DFT results

Task: estimate the r2SCAN+rVV10 result for triclinic Br6CsCu2Li2 (P-1, No. 2).
Answer: calculated full band gap of the gapped spin channel 3.99 eV

Task: estimate the r2SCAN+rVV10 result for tetragonal BaGaOSr2 (P4/mmm, No. 123).
Answer: electric field gradient (EFG) Vzz at oxygen nuclei -0.74 ×10²¹ V/m², (Vxx − Vyy)/Vzz at the O site 0.12, magnitude of the O quadrupole coupling constant 0.459 MHz and highest O NQR frequency 0.137 MHz